Computed values

When IrSeBr (space group C2/m) (start: r²SCAN) is calculated with GW (G₀W₀@r2SCAN), the calculated bandgap energy is 1.65 eV.

When Sr2Ni3Sb2O12 (space group P312) is calculated with r2SCAN, the calculated bandgap energy is 0.09 eV.

We ran r2SCAN+U on NaFe2O3 (space group P21) and found that its calculated bandgap energy is 1.02 eV.

When (H3O)Br·H2O (space group P1) is calculated with HSE06, the calculated bandgap energy is 5.27 eV.

When Na2Cu4S3 (space group C2/m) is calculated with HSE06, the calculated bandgap energy is 1.06 eV.

When Mg4NiSiH4 (space group Pmm2) is calculated with r2SCAN, the calculated bandgap energy is 0.76 eV.

When K3MgH5 (space group I4/mcm) is calculated with DD-RSH-CAM, the calculated bandgap energy is 6.26 eV.

When HfO2 (space group C2/m) is calculated with r2SCAN, the calculated bandgap energy is 5.23 eV. In the lab, HfO2 (phase not stated) shows a band gap of 6.0 eV (gate dielectric).

When LaMnGa (space group P4/nmm) is calculated with r2SCAN, the calculated bandgap energy is 0.00 eV.

We ran PBE on Fe3Co4S (space group Im-3m) and found that its calculated bandgap energy is 0.00 eV.

We ran HSE06 on Lu3H2O3F (space group Imm2) and found that its calculated bandgap energy is 5.27 eV.

When LaB3O6 (space group C2) is calculated with HSE06, the calculated bandgap energy is 6.64 eV.

We ran r2SCAN on Li3CrN3 (space group C222_1) and found that its calculated bandgap energy is 1.41 eV.

When FeOF (space group P2_1/c) is calculated with r2SCAN+U, the calculated bandgap energy is 2.64 eV.

When WO3 (space group Ibam) is calculated with HSE06, the calculated bandgap energy is 2.43 eV. Experimentally, WO3 (P21/c) has a band gap of 2.6 eV (n-type).

When RbThSbSe (space group R3m) is calculated with r2SCAN+rVV10, the calculated bandgap energy is 1.22 eV.

When La2MnCo3Si4 (space group C222) is calculated with r2SCAN, the calculated bandgap energy is 0.00 eV.

When LiBaAs (space group P6_3/mmc) is calculated with HSE06, the calculated bandgap energy is 1.55 eV.

We ran HSE06 on LuIrOSe2 (space group P-3m1) and found that its calculated bandgap energy is 1.54 eV.

When Rh4CuGa3 (space group Im-3m) is calculated with r2SCAN, the calculated bandgap energy is 0.00 eV.

We ran r2SCAN+U on NiMn2SbO6 (space group P1) and found that its calculated bandgap energy is 0.63 eV.

We ran DD-r2SCANH with spin-orbit coupling on CaBe2TeO6 (space group R-3) and found that its calculated bandgap energy is 7.41 eV.

When Rb(ClO4)Ne (space group P6_3mc) is calculated with HSE06, the calculated bandgap energy is 7.62 eV.

When MnCrS2 (space group Pmc2_1) is calculated with r2SCAN+rVV10, the calculated bandgap energy is 0.00 eV.